Calculated properties

| Formula | Symmetry | System | Method | Remark | Result |
|---|---|---|---|---|---|
| Si | Fd-3m | recoiling Si atom, bonded to 4 Si, 144-atom cell at 0 K, kicked about 3° off [-1-1-1], 69° from pointing at a bonded neighbour, on a line that passes 2.0 Å from the Si atom 4.0 Å ahead, one trajectory after a recoil of 10.9 eV | PBEsol on r²SCAN geometries | not checked against measurements | highest potential energy of any trajectory frame, referenced to the ideal crystal 8.11 eV |
| SiHCH₃* dissociation to SiCH₃* + H* at the (110) surface of tungsten | - | - | optB88-vdW//rev-vdW-DF2 | not checked against measurements | energy of reaction with all species adsorbed separately -0.42 eV |
| beta-Ga2O3 | C2/m | Cd on Ga's site, on the 4i site with 6 O neighbours at a mean 2.00 Å | hybrid DFT (HSE06) | may be too shallow; not checked against measurements | luminescence band width at 300 K for capture of an electron by the defect with charge 0 0.55 eV |
| cation-codoped polar orthorhombic HfO₂ containing Y (6.25% of cation sites) and Nb (6.25% of cation sites) | - | fully relaxed (zero stress), one Hf₂₈Y₂Nb₂O₆₄ SQS realization, single ferroelectric domain, Voigt axes 1 ∥ long lattice vector and 3 ∥ P counted from fluorite | r²SCAN+rVV10 | not checked against measurements | elastic modulus C11 391 GPa; elastic modulus C22 406 GPa; elastic modulus C33 393 GPa; elastic modulus C23 131 GPa; elastic modulus C13 115 GPa; elastic modulus C12 151 GPa |
| non-polar orthorhombic (Pbcn) HfO2 with Nb on 3.12% of the cation sites and N on 1.56% of the anion sites | - | stress-free, one quasi-random Hf31NbO63N cell | DFT (LDA) | not checked against measurements | energy relative to the polar orthorhombic Pca2_1 phase 118.7 meV per formula unit |
| a-In–Ga–Zn–O with cation ratio In:Ga:Zn = 4:2:3 | - | O atom (neighbours Zn at 2.02 Å (which has 4 O), In at 2.06 Å (6 O), Zn at 2.07 Å (4 O), In at 2.14 Å (5 O)), defect-free cell from quench 3, reconstructed into a lower-energy geometry, 1 eV spectral smearing, energy scale anchored to the experimental peak of ZnO | r²SCAN with a full core hole | such values missed their lab check; a learned potential made the glass | O K-edge XANES onset energy at σ = 0.25 Mb 531.39 eV; O K-edge absorption centroid position in the 528–548 eV window 538.53 eV; 1st peak energy in O K-XANES (of 4 peaks) 532.3 eV; O K-edge photoabsorption peak location (no. 2 of 4) 535.4 eV; photon energy at the 3rd of 4 O K-edge absorption maxima 538.9 eV; position of the 4th of 4 absorption peaks at the O K edge 543.5 eV |
| m-HfO₂ | - | Ti interstitial (Tiᵢ), charge +3, spin 1/2, about C1 symmetry, nucleus: Hf with 7 O at 2.02 to 2.28 Å, 3.44 Å from the atom with the most spin | r²SCAN on HSE06 geometries | hardly checked against measurements for such a metal; the isotropic part lacks core polarization | isotropic component of the ¹⁷⁷Hf hyperfine tensor 6.13 MHz; b(¹⁷⁷Hf) in A∥ = a + 2b 0.31 MHz |
| intermediate of the gas-phase ligand exchange Ti(N(CH3)2)4 + AlH(CH3)2 → TiH(N(CH3)2)3 + Al(N(CH3)2)(CH3)2 | - | singlet, both breaking and forming bonds present | PW6B95-D3(BJ)//ωB97X-D3(BJ) | not checked against measurements | relative enthalpy at 298 K (vs. separated reactants) -135.7 kJ/mol |
| indium zinc oxide (amorphous, 1 In per 2 Zn) | - | In atom (bonded to 5 O at 2.09 to 2.22 Å), sample 1, generated by quenching, no defect introduced | LAK on r²SCAN geometries | such values missed their lab check, which had only other elements; a learned potential made the glass; the sign means little, as η is near 1 | ¹¹⁵In C_Q 256 MHz |
| Ni(CH2CHCH2)2 adsorbed on Al/Ni-terminated NiAl(110) | - | - | rev-vdW-DF2 | - | minimum Ni-Ni bond length between adsorbate and surface 2.42 Å; shortest Ni–Al bond length between adsorbate and surface 2.50 Å; shortest C–Al bond length between adsorbate and surface 2.10 Å; maximum Ni–C bond distance in the adsorbate 2.29 Å; longest C-C bond length in the adsorbate 1.50 Å |
| amorphous In-Zn oxide (In:Zn = 1:1) | - | O atom (bonded to 1 In and 4 Zn; to 1 In and 3 Zn without the defect; 2.86 Å from the defect) at an O vacancy holding one H (charge +1; as H on metal; the missing O was bonded to 1 In and 3 Zn; nearest metals Zn at 1.9 Å, In at 1.9 Å, Zn at 2.1 Å, Zn at 2.6 Å and Zn at 3.3 Å) | LAK on r²SCAN geometries | such values missed their lab check; a learned potential made the glass | ¹⁷O NMR quadrupolar coupling parameter C_Q -2.28 MHz |
| Ag | Fm3̄m | S atom adsorption on the (111) surface, step-bound S* with 2 Ag of the edge row in its first shell, 1 S* per 8.6 Å of close-packed B step (triangular microfacet), unreconstructed vicinal (332), 13.2 Å terraces | DFT-PBEsol | not checked against measurements; on a coarse k-mesh; may be a saddle | energy relative to the most stable step site 0.74 eV |
| the gas-phase dissociation BH2(NEt2)⁺ → BH(NEt2)⁺ + H | - | - | ωB97M-V//ωB97X-D3(BJ) | not checked against measurements | fragmentation energy at 0 K 1.61 eV |
| F_O defect in an MIM stack of orthorhombic Hf₀.₅Zr₀.₅O₂ between W(001) electrodes | - | 2.1 Å from the outermost atomic plane of the electrode at interface 1, coordinated by 2 Hf and 1 W, 7.5×10¹³ cm⁻² | hybrid DFT (HSE06) | one site in one model; only its sign was checked against measurements | shift of the metal/oxide barrier for electrons (positive toward higher effective work function) -0.09 eV |
| elementary step SiFI₃* + * → SiFI₂* + I* on tetragonal MoSi₂(112) with Si termination | - | - | harmonic transition-state theory on r²SCAN+rVV10//rev-vdW-DF2 | the same calculation in rev-vdW-DF2 missed its lab check on barriers; an adsorbate has partly split | log10(k_1/s⁻¹), forward step, T = 200 °C 12.1; log10(k_1/s⁻¹), forward step, T = 300 °C 12.1; log10(k_1/s⁻¹), forward step, T = 400 °C 12.1 |
| Mo vacancy on Mo/Si-terminated A15 Mo3Si(100) | - | unreconstructed surface, lowest-energy termination | r²SCAN + transition-state theory with r²SCAN vibrations | this method missed its lab check on pure metals' adatoms | log₁₀ D_defect (cm²/s, 300 °C, slower of two orthogonal surface axes) -27.7; log10 of the smaller surface mass-transport diffusivity δD (cm³/s) of two orthogonal in-plane directions, at 100 °C for a crystal of stoichiometric composition -60.2; log10 of the smaller surface mass-transport diffusivity δD (cm³/s) of two orthogonal in-plane directions, at 300 °C for a crystal of stoichiometric composition -42.1; log10 of the smaller surface mass-transport diffusivity δD (cm³/s) of two orthogonal in-plane directions, at 400 °C for a crystal of stoichiometric composition -37.1 |